Simulation summary

rhombohedral Mn$_2$AuC(11$\bar{2}$0) surface (R$\bar{3}$m), 8.6 Å thin film
functional: WC
calculated bandgap energy: 0.00 eV

trigonal Ba$_3$Se$_2$Po(10$\bar{1}$0) surface (P$\bar{3}$m1), 12.3 Å thin film
functional: r²SCAN
surface energy: 0.81 J/m2

GaAlPAs (P3m1), (11-20) surface, 5.9 Å film
functional: HSE06
ionisation energy: 5.98 eV

tetragonal TaV$_5$Cr$_2$ (I4/mmm)
functional: PBEsol
calculated bandgap energy: 0.00 eV

hexagonal Te$_2$Se (P6$_3$mc), nanosheet, layer count 4
functional: LDA
remark: doubtful
electron affinity (EA): 5.85 eV

tetragonal USbTe (P4/nmm), Va$_\text{U}^{0}$ center, 24-site supercell
functional: PBEsol
DOS near E$_F$ (about ±0.4 eV): 1.986 states/eV per atom
DOS spin polarization near E$_F$: 82.37 %
largest on-site spin moment: 2.094 Bohr magnetons

cubic Nb$_3$Rh (Pm$\bar{3}$n), Ti$_\text{Nb}$ center, site fraction 1/24
functional: PET-MAD-S 1.6 (machine-learned potential)
substitution energy: -0.25 eV

rhombohedral LiLuTe$_2$(11$\bar{2}$0) surface (R$\bar{3}$m), 14.7 Å thin film
functional: r²SCAN
electron affinity (EA): 3.58 eV

hexagonal Nb$_4$CuGaC$_2$(11$\bar{2}$0) surface (P$\bar{6}$m2), 7.8 Å thin film
functional: HSE06
DOS near E$_F$ (about ±0.2 eV): 0.388 states/eV per atom

V2IrTe6 (C2/m), (100) surface, 9.6 Å film
functional: PBEsol
surface energy: 0.70 J/m2

tetragonal CoAl$_2$ (P4/mmm), Cd$_\text{Al}$ center, site fraction 1/16
functional: TM
DOS near E$_F$ (about ±0.4 eV): 0.448 states/eV per atom

Sc4TiSb5, (001) film, about 14 Å thick ({100} on the underlying cubic axes), with Y for the outermost Sc
functional: LDA
workfunction: 4.20 eV

rhombohedral MgLa$_2$GeO$_6$ (R$\bar{3}$), Eu$_\text{La}$ center, site fraction 1/6
functional: SevenNet-l3i5 (machine-learned potential)
substitution energy: 1.98 eV

rhombohedral LiVSe$_2$ (R3m)
functional: PBEsol
formation energy from the elements: -0.97 eV atom⁻¹

CrTi3TaC5 (R3m)
functional: r²SCAN+rVV10
DOS near E$_F$ (about ±0.4 eV): 0.287 states/eV per atom
DOS spin polarization near E$_F$: 39.53 %
largest on-site spin moment: 2.118 Bohr magnetons

HfZrAsP (P-6m2), neutral Hf vacancy, 32-atom cell
functional: MGGAC
DOS near E$_F$ (about ±0.4 eV): 0.343 states/eV per atom

orthorhombic PdSi
functional: HSE06
DOS near E$_F$ (about ±0.2 eV): 0.198 states/eV per atom

Pt3In2 (P63/mmc), Ru substituting for In (site 3 of 3), 1 in 16
functional: r²SCAN
cell length a: 5.597 angstrom
lattice constant c: 13.83 angstrom
mean dopant-site bond length (CN = 9): 2.794 angstrom
lattice volume change on a per-atom basis: -0.530 %

monoclinic Lu$_2$ZnO$_4$ (C2/m), Mg$_\text{Lu}$ center (site 2 of 2), site fraction 1/8
functional: r²SCAN
net magnetic moment of the simulation cell (spin only): 0.958 Bohr magnetons
largest on-site spin moment: 0.174 Bohr magnetons

TiTa (P4/nmm), (001) surface, 19.3 Å film
functional: HSE06
workfunction: 3.27 eV

tetragonal SrNi$_4$In$_2$(101) surface (I4/mcm), 5.5 Å thin film
functional: r²SCAN
surface energy: 1.14 J/m2

Tc2P3 (C2/m), (100) surface, 15.3 Å film
functional: vdW-DF2
remark: doubtful: it includes the strain energy of another functional's geometry
surface energy: 0.78 J/m2

orthorhombic Ba$_3$O(110) surface (Cmme), 6.0 Å thin film
functional: TM
workfunction: 2.21 eV

orthorhombic VRh$_2$ (Pnma)
functional: PET-OMat-S (machine-learned potential)
minimum optical phonon frequency ω$_{min}$ at the Γ point (imaginary modes negative): 79.75 1/cm